DFT results

## the gas-phase dissociative electron attachment e⁻ + ZnEt(iBu) → ZnEt⁻ + iBu
ωB97M-V//ωB97X-D3(BJ) results
remark: not checked against measurements
E_th (thermochemical, 0 K): 2.17 eV

## gas-phase EI fragmentation pathway SiHFI + e⁻ → SiHI + F⁺ + 2e⁻
ωB97M-V//ωB97X-D3(BJ) results
remark: not checked against measurements
E_th (thermochemical, 0 K): 22.36 eV

## substitutional N at the O site in low-density amorphous InGaZnO4 (ρ = 5.24 g/cm³), at an O site originally bonded to Ga at 1.83 Å, Zn at 1.98 Å, In at 2.05 Å
r2SCAN meta-GGA results
remark: a learned potential made the glass; not checked against measurements, and a related check on crystals missed; a single hole may be bound too weakly; one site in one model; the holes would rather be in the valence band
correlation energy U including structural relaxation: 1.09 eV

## silicon carbide (space group P63mc), C-site B at the C-core Frank partial dislocation of vacancy character, 4H polytype, Burgers vector 1/4[0001], line along ⟨11-20⟩, fault plane (0001), lowest core structure found, one defect per 12.3 Å of line
HSE06 on r2SCAN geometries results
remark: the same calculation in r2SCAN missed its lab check in Si
binding energy to the dislocation (positive = attractive) at a Fermi level 0.74 eV above the VBM: 3.59 eV
binding energy to the dislocation (positive = attractive) at a Fermi level 2.27 eV above the VBM: 2.03 eV

## the reaction Ta(N(CH3)2)(NH2)* → Ta(HN(CH3)2)(NH)* on N-terminated ε-TaN(10-11)
r2SCAN+rVV10//rev-vdW-DF2 results
remark: the same calculation in rev-vdW-DF2 missed its lab check
activation barrier relative to the adsorbed reactant: 1.64 eV

## amorphous Al2O3 with 7.2 OH per nm², reaction [C2H5O]* + Hf(NMe2)4 → NMe2* + [C2H5O]Hf(NMe2)3 (Hf(NMe2)4 = tetrakis(dimethylamido)hafnium) at a full inhibitor layer of ethanol (bound by EtOH + OH* → C2H5O* + H2O; 5.4 per nm²), 1.11 nm² cell, gas at 10 Pa
transition-state theory on rev-vdW-DF2//r2SCAN+rVV10 results
remark: not checked against measurements; from a constrained structure, not a true saddle; in the adsorbed product the ligand only bridges to the surface; one patch of a glass that a learned potential made; the products lie above the transition state; the separated products may be too high; the slab has a lower form; with estimated vibrations
log10 of the site-normalised net rate (s⁻¹) at 150 °C, parallel reactions not considered: -13.3
log10 of the site-normalised net rate (s⁻¹) at 250 °C, parallel reactions not considered: -11.8
log10 of the site-normalised net rate (s⁻¹) at 350 °C, parallel reactions not considered: -10.7

## GaF3(01-12) surface at a six-coordinate site, reaction Ga* + 3 F* + Hhfac(g) → Ga vacancy + GaF2(hfac)(g) + HF(g) at a top Ga atom (originally bonded to 6 F), 2.01 nm² cell
rev-vdW-DF2//r2SCAN+rVV10 results
remark: r2SCAN+rVV10 missed its lab check on which materials etch
overall energy of reaction per atom etched: 2.94 eV

## Cu2O(100) with bridging OH at an areal density of 5.6/nm², standing in for copper's native oxide, HfCl4 adsorbed on a full inhibitor layer of acetic acid (bound by AcOH + OH* → C2H3O2* + H2O; 5.6 per nm²), 1.43 nm² cell, gas at 10 Pa
transition-state theory on optB88-vdW//r2SCAN+rVV10 results
remark: not checked against measurements; with estimated vibrations
log10(θ) at adsorption-desorption equilibrium for the intact molecule, 250 °C, reactions ignored: 0.0